We ran DLPNO-CCSD(T)/CBS//B3LYP-D4 plus ωB97M-V/SMD solvation on Si–Si bond scission by HF$_2$⁻ in water for the silicon model cluster Si(SiH$_3$)(OH)$_2$–SiH$_3$ (3 additional explicit water molecules, 1 M etchant, associative mechanism) (remark: this method missed its lab check; in ωB97M-V/SMD it lies below a neighboring minimum, so is no barrier from that side) and found that its Gibbs free energy of TS3 (H transfer) relative to the separated reactants at 25 °C is 42.9 kJ mol⁻¹.
We ran r²SCAN-D4/SMD//B3LYP-D4 on the aqueous cleavage of the Si-C bond of SiF3-CH3 (a cluster model of a low-k organosilicate) by acid hydrolysis with H3O⁺ (3 further explicit waters, etchant at 1 mol/L, associative path) (remark: this method missed its lab check; in ωB97M-V/SMD it lies below a neighboring minimum, so is no barrier from that side; probably too high, as the hydronium must stay beside the bond) and found that its Gibbs free energy change from the isolated reactants to transition state 3 (silicon–oxygen bond scission) at 25 °C is 93.2 kJ mol⁻¹.
We ran PBE0-D3(BJ)/SMD//B3LYP-D4 on the aqueous cleavage of the Si-N bond of Si(OH)3-NHSiH3 (a cluster model of silicon nitride) by NH2O⁻ (3 further explicit waters, etchant at 1 mol/L, associative path) (remark: this method missed its lab check; in ωB97M-V/SMD it lies below a neighboring minimum, so is no barrier from that side) and found that its G$_{rel}$ of the 3rd TS (Si–N bond scission with H transfer, T = 25 °C, zero at isolated reactants) is 31.9 kJ mol⁻¹.
We ran ωB97M-V/SMD//B3LYP-D4 on the aqueous cleavage of the Sb-O bond of Sb(OH)2-OSb(OH)2 (a cluster model of the native oxide of a III-V compound of Sb) by HF (3 additional explicit water molecules, 1 M etchant, associative mechanism) (remark: this method missed its lab check; no saddle was found, so a constrained structure stands in for it) and found that its Gibbs free energy change from the isolated reactants to transition state 3 (antimony–oxygen bond scission) at 25 °C is 7.2 kJ mol⁻¹.
We ran ωB97M-V/C-PCM//B3LYP-D4 on aqueous Si–N bond cleavage in Si(NHSiH$_3$)$_3$-NH$_2$ (Si3N4 cluster model) by H2O with the assistance of H$_2$SO$_4$ (3 more waters included explicitly, 1 mol dm⁻³ etchant with its components already associated, proceeds associatively) (remark: this method missed its lab check; in ωB97M-V/SMD it lies below a neighboring minimum, so is no barrier from that side) and found that its Gibbs free energy of TS3 (H transfer) relative to the separated reactants at 25 °C is -9.7 kJ mol⁻¹.
When the nucleophilic cleavage by F⁻ of the Si–N bond in the Si(NH$_2$)$_2$F-NH$_2$ cluster model of Si3N4 in aqueous media (3 additional explicit water molecules, 1 M etchant, associative mechanism) is calculated with DLPNO-CCSD(T)/CBS//B3LYP-D4 plus ωB97M-V/SMD solvation (remark: this method missed its lab check), the relative Gibbs energy of the third transition state (Si-F bond formation, 25 °C, separated reactants = 0) is 79.3 kJ mol⁻¹, the Gibbs free energy of the fourth intermediate (adduct) relative to the separated reactants at 25 °C is 38.7 kJ mol⁻¹, the ΔG(isolated reactants → Si–N cleavage TS4) at 25 °C is 41.6 kJ mol⁻¹ and the G$_{rel}$ of the product complex (25 °C, reference: infinitely separated reactants) is -27.7 kJ mol⁻¹.
When the aqueous cleavage of the Si-O bond of SiF3-OSi(OH)2F (a cluster model of SiO2) by HF2⁻ (3 further explicit waters, etchant at 1 mol/L, associative path) is calculated with ωB97M-V/SMD//B3LYP-D4 (remark: this method missed its lab check; in ωB97M-V/SMD it lies below a neighboring minimum, so is no barrier from that side), the Gibbs free energy of TS3 (H transfer) relative to the separated reactants at 25 °C is -52.9 kJ mol⁻¹.
We ran r²SCAN-D4/SMD//B3LYP-D4 on hydrolysis of the Si–Ge bond in the SiGe cluster model Si(GeH$_3$)F$_2$-GeH$_3$ by H2O in aqueous solution (neat H₂O, associative path, 3 added explicit H₂O) (remark: this method missed its lab check; in ωB97M-V/SMD it lies below a neighboring minimum, so is no barrier from that side) and found that its TS3 Gibbs energy vs. free reactants (2 H transfers, 25 °C) is 24.7 kJ mol⁻¹.
We ran r²SCAN-D4/SMD//B3LYP-D4 on the aqueous cleavage of the Ga-N bond of Ga(OH)2(H2O)-NHGa(OH)2(H2O) (a cluster model of GaN) by oxalic acid (3 further explicit waters, etchant at 1 mol/L, a path on which the metal first binds the new group) (remark: this method missed its lab check; no saddle was found, so a constrained structure stands in for it; includes the metal's uptake of water; the metal may hold too few waters; forms with a further bridge, which can be much lower, were left out) and found that its Gibbs free energy change from the isolated reactants to transition state 3 (gallium–nitrogen bond scission) at 25 °C is -7.9 kJ mol⁻¹.
We ran PBE0-D3(BJ)/SMD//B3LYP-D4 on the aqueous cleavage of the Si-O bond of Si(OSiH3)(OH)2-OH (a cluster model of SiO2) by HF (3 further explicit waters, etchant at 1 mol/L, associative path) (remark: this method missed its lab check) and found that its Gibbs free energy change from the isolated reactants to transition state 3 (silicon–oxygen bond scission) at 25 °C is 33.8 kJ mol⁻¹ and its G$_{rel}$ of the product complex (25 °C, reference: infinitely separated reactants) is -7.6 kJ mol⁻¹.
When the aqueous cleavage of the Ga-O bond of Ga(OH)2(H2O)-OZn(OH)(H2O)2 (a cluster model of an oxide of In, Ga, Zn or Sn, such as IGZO or ITO) by oxalic acid (pathway with the entering group first bound to the metal, at 1 M etchant with 3 more explicit waters) is calculated with PBE0-D3(BJ)/SMD//B3LYP-D4 (remark: this method missed its lab check; in ωB97M-V/SMD it lies below a neighboring minimum, so is no barrier from that side; includes the metal's uptake of water; the metal may hold too few waters; forms with a further bridge, which can be much lower, were left out), the Gibbs free energy of TS3 (H transfer) relative to the separated reactants at 25 °C is -50.1 kJ mol⁻¹.
We ran LC-ωPBE-D3(BJ)/SMD//B3LYP-D4 on the aqueous cleavage of the In-Sb bond of InCl2(H2O)-SbH2 (a cluster model of InSb) by HF (3 further explicit waters, etchant at 1 mol/L, a path on which the metal first binds the new group) (remark: this method missed its lab check; the vibrations don't confirm a saddle; includes the metal's uptake of water; the metal may hold too few waters) and found that its Gibbs free energy change from the isolated reactants to transition state 3 (indium–antimony bond scission) at 25 °C is 42.8 kJ mol⁻¹.
When the aqueous cleavage of the Si-N bond of Si(NHSiH3)(NH2)2-NHSiH3 (a cluster model of silicon nitride) by HF with H3O⁺ (3 further explicit waters, etchant at 1 mol/L, its parts already together, associative path) is calculated with ωB97M-V/C-PCM//B3LYP-D4 (remark: this method missed its lab check; in ωB97M-V/SMD it lies below a neighboring minimum, so is no barrier from that side), the Gibbs free energy of TS3 (H transfer) relative to the separated reactants at 25 °C is -68.3 kJ mol⁻¹.
We ran PBE0-D3(BJ)/SMD//B3LYP-D4 on the aqueous cleavage of the Si-N bond of Si(NH2)2-NH in the ring Si(NH2)2NH(SiH2NH)2 (a cluster model of silicon nitride) by water (neat H₂O, associative path, 3 added explicit H₂O) (remark: this method missed its lab check; in ωB97M-V/SMD it lies below a neighboring minimum, so is no barrier from that side) and found that its G$_{rel}$ of the 3rd TS (Si–N bond scission with H transfer, T = 25 °C, zero at isolated reactants) is 22.7 kJ mol⁻¹.
When the aqueous cleavage of the Ga-P bond of Ga(OH)2(H2O)-PH2 (a cluster model of GaP) by HF (1 further explicit water, etchant at 1 mol/L, a path on which the metal first binds the new group) is calculated with DLPNO-CCSD(T)/CBS//B3LYP-D4 plus ωB97M-V/SMD solvation (remark: this method missed its lab check; in ωB97M-V/SMD it lies below a neighboring minimum, so is no barrier from that side; includes the metal's uptake of water; the metal may hold too few waters), the Gibbs free energy change from the isolated reactants to transition state 3 (gallium–phosphorus bond scission) at 25 °C is -7.6 kJ mol⁻¹.
We ran r²SCAN-D4/SMD//B3LYP-D4 on the aqueous cleavage of the Zr-N bond of Zr(OH)3-NHZr(OH)3 (a cluster model of the oxidised surface of a nitride of Zr) by H2O2 (keeping its O-O bond) (3 further explicit waters, etchant at 1 mol/L, a path on which the metal first binds the new group) (remark: this method missed its lab check; in ωB97M-V/SMD it lies below a neighboring minimum, so is no barrier from that side; includes the metal's uptake of water; the metal may hold too few waters; forms with a further bridge, which can be much lower, were left out) and found that its Gibbs energy at 25 °C of the third activated complex (formation of the Zr–O bond and transfer of hydrogen) taking the separated reactants as zero is -167.0 kJ mol⁻¹.
We ran DLPNO-CCSD(T)/CBS//B3LYP-D4 plus ωB97M-V/SMD solvation on the aqueous cleavage of the Si-Si bond of SiH2(SiH3)-SiH3 (a cluster model of silicon) by HF2⁻ (3 further explicit waters, etchant at 1 mol/L, associative path) (remark: this method missed its lab check; in ωB97M-V/SMD it lies below a neighboring minimum, so is no barrier from that side) and found that its Gibbs energy at 25 °C of the third activated complex (formation of the Si–F bond and transfer of hydrogen) taking the separated reactants as zero is 116.8 kJ mol⁻¹.
When Si–N bond cleavage in Si(CH$_3$)(OH)$_2$-NHSiH$_3$ (a cluster model of SiCN) by F⁻ in aqueous solution (3 additional explicit water molecules, 1 M etchant, associative mechanism) is calculated with DLPNO-CCSD(T)/CBS//B3LYP-D4 plus ωB97M-V/SMD solvation (remark: this method missed its lab check; in ωB97M-V/SMD it lies below a neighboring minimum, so is no barrier from that side), the G$_{rel}$ of the 3rd TS (Si–N bond scission with H transfer, T = 25 °C, zero at isolated reactants) is 72.0 kJ mol⁻¹.
When the aqueous cleavage of the Si-N bond of Si(SiH3)2(NH2)-NHSiH3 (a cluster model of silicon-rich nitride) by acid hydrolysis with H3O⁺ (3 additional explicit water molecules, 1 M etchant, associative mechanism) is calculated with PBE0-D3(BJ)/SMD//B3LYP-D4 (remark: this method missed its lab check; no saddle was found, so a constrained structure stands in for it), the Gibbs free energy change from the isolated reactants to transition state 3 (silicon–nitrogen bond scission) at 25 °C is -12.4 kJ mol⁻¹.
We ran DLPNO-CCSD(T)/CBS//B3LYP-D4 plus ωB97M-V/SMD solvation on H$_3$O⁺-mediated Si–C bond hydrolysis in Si(CH$_3$)$_2$(OH)–CH$_3$ (low-k SiCOH cluster model) in aqueous solution (with 3 extra water molecules treated explicitly, 1 mol L⁻¹ etchant, via a dissociative pathway) (remark: this method missed its lab check; no saddle was found, so a constrained structure stands in for it; probably too high, as the hydronium must stay beside the bond) and found that its Gibbs energy at 25 °C of the third activated complex (formation of the Si–O bond and transfer of hydrogen) taking the separated reactants as zero is 131.0 kJ mol⁻¹.
We ran LC-ωPBE-D3(BJ)/SMD//B3LYP-D4 on the aqueous cleavage of the Si-O bond of Si(OH)3-OAs(OH)2 (a cluster model of arsenic-doped oxide) by HF with H3O⁺ (3 more waters included explicitly, 1 mol dm⁻³ etchant with its components already associated, proceeds associatively) (remark: this method missed its lab check; in ωB97M-V/SMD it lies below a neighboring minimum, so is no barrier from that side) and found that its Gibbs free energy of TS3 (H transfer) relative to the separated reactants at 25 °C is 32.9 kJ mol⁻¹.
We ran r²SCAN-D4/SMD//B3LYP-D4 on the Ti(OH)$_3$-NHTi(OH)$_3$ + H$_2$SO$_4$ reaction in water (Ti–N cleavage, cluster model of an oxidized Ti nitride surface) (microsolvated by 3 additional H2O, c(preassociated etchant) = 1 mol/L, entering ligand first adds to the metal center) (remark: this method missed its lab check; no saddle was found, so a constrained structure stands in for it; includes the metal's uptake of water; the metal may hold too few waters; forms with a further bridge, which can be much lower, were left out) and found that its Gibbs free energy change from the isolated reactants to transition state 3 (titanium–nitrogen bond scission) at 25 °C is -57.8 kJ mol⁻¹.
We ran ωB97M-V/C-PCM//B3LYP-D4 on the breaking of the Si-Ge bond in a cluster model of SiGe, Si(OH)$_3$-GeH$_3$, on reaction with HF in the aqueous phase (3 additional explicit water molecules, 1 M etchant, associative mechanism) (remark: this method missed its lab check; in ωB97M-V/SMD it lies below a neighboring minimum, so is no barrier from that side) and found that its Gibbs free energy of TS3 (H transfer) relative to the separated reactants at 25 °C is 29.4 kJ mol⁻¹.
When the cleavage of the Si–N bond of the silicon nitride cluster model Si(NH$_2$)$_2$F-NHSiH$_3$ by HF in aqueous solution (6 additional explicit water molecules, 1 M etchant, associative mechanism) is calculated with PBE0-D3(BJ)/SMD//B3LYP-D4 (remark: this method missed its lab check; in ωB97M-V/SMD it lies below a neighboring minimum, so is no barrier from that side), the Gibbs free energy of TS3 (H transfer) relative to the separated reactants at 25 °C is -1.9 kJ mol⁻¹ and the fourth transition-state free energy with respect to infinitely separated reactants (2 hydrogen transfers, 25 °C) is -24.8 kJ mol⁻¹.
When Ge-Ge bond oxidation by aqueous peracetic acid (Ge cluster model GeF$_3$-GeH$_3$) (extra explicit H2O: 3, etchant: 1 mol/L, reaction type: multistep oxidation) is calculated with ωB97M-V/C-PCM//B3LYP-D4 (remark: this method missed its lab check; no saddle was found, so a constrained structure stands in for it), the relative Gibbs energy of the third transition state (Ge-O bond formation, 25 °C, separated reactants = 0) is 25.4 kJ mol⁻¹.
We ran PBE0-D3(BJ)/SMD//B3LYP-D4 on the aqueous cleavage of the Si-N bond of Si(NH2)2F-NHSiH3 (a cluster model of silicon nitride) by NH2OH (by its O) (3 additional explicit water molecules, 1 M etchant, associative mechanism) (remark: this method missed its lab check; in ωB97M-V/SMD it lies below a neighboring minimum, so is no barrier from that side) and found that its Gibbs free energy of TS3 (H transfer) relative to the separated reactants at 25 °C is 18.8 kJ mol⁻¹, its free energy of the H-transfer transition state TS4 relative to the isolated reactants at 25 °C is -2.7 kJ mol⁻¹, its Gibbs energy of the sixth transition state relative to the separated reactants (H transfer, 25 °C) is 9.3 kJ/mol and its Gibbs energy of the seventh transition state relative to the separated reactants (H transfer, 25 °C) is 12.6 kJ/mol.
When the aqueous-phase germanium–silicon bond oxidation of GeH$_2$(SiH$_3$)-SiH$_3$ (a model cluster for SiGe) with H$_2$O$_2$ as the oxidant and F⁻ present (3 additional explicit water molecules, 1 M preassociated etchant, stepwise oxidation) is calculated with PBE0-D3(BJ)/SMD//B3LYP-D4 (remark: this method missed its lab check; no saddle was found, so a constrained structure stands in for it), the relative Gibbs energy of the third transition state (Si-O bond formation, 25 °C, separated reactants = 0) is 66.5 kJ mol⁻¹.
When the aqueous cleavage of the Si-Si bond of Si(SiH3)F2-SiH3 (a cluster model of silicon) by NH3 (3 further explicit waters, etchant at 1 mol/L, associative path) is calculated with r²SCAN-D4/SMD//B3LYP-D4 (remark: this method missed its lab check; in ωB97M-V/SMD it lies below a neighboring minimum, so is no barrier from that side), the TS3 Gibbs energy vs. free reactants (2 H transfers, 25 °C) is 68.5 kJ mol⁻¹.
We ran LC-ωPBE-D3(BJ)/SMD//B3LYP-D4 on the aqueous cleavage of the Ga-As bond of GaCl2(H2O)-AsH2 (a cluster model of GaAs) by HF (3 further explicit waters, etchant at 1 mol/L, a path on which the metal first binds the new group) (remark: this method missed its lab check; in ωB97M-V/SMD it lies below a neighboring minimum, so is no barrier from that side; includes the metal's uptake of water; the metal may hold too few waters) and found that its Gibbs free energy change from the isolated reactants to transition state 3 (gallium–arsenic bond scission) at 25 °C is 2.7 kJ mol⁻¹.
We ran LC-ωPBE-D3(BJ)/SMD//B3LYP-D4 on the aqueous cleavage of the Si-O bond of Si(OSiH3)2(CH3)-OSiH3 (a cluster model of a low-k organosilicate) by HF with acetic acid (3 further explicit waters, etchant at 1 mol/L, its parts already together, associative path) (remark: this method missed its lab check; in ωB97M-V/SMD it lies below a neighboring minimum, so is no barrier from that side) and found that its Gibbs free energy change from the isolated reactants to transition state 3 (silicon–oxygen bond scission) at 25 °C is 52.4 kJ mol⁻¹.
We ran ωB97M-V/C-PCM//B3LYP-D4 on the aqueous reaction SiH$_3$-OH + HF (Si-O bond cleavage) (3 additional explicit water molecules, 1 M etchant, associative mechanism) (remark: this method missed its lab check; no saddle was found, so a constrained structure stands in for it) and found that its Gibbs free energy change from the isolated reactants to transition state 3 (silicon–oxygen bond scission) at 25 °C is 11.1 kJ mol⁻¹.
When the breaking of the Si-O bond in a cluster model of SiO$_2$, SiF$_3$-OSi(OH)$_3$, on reaction with HF in the aqueous phase (3 additional explicit water molecules, 1 M etchant, associative mechanism) is calculated with DLPNO-CCSD(T)/CBS//B3LYP-D4 plus ωB97M-V/SMD solvation (remark: this method missed its lab check; in ωB97M-V/SMD it lies below a neighboring minimum, so is no barrier from that side), the Gibbs free energy of TS3 (H transfer) relative to the separated reactants at 25 °C is 15.3 kJ mol⁻¹.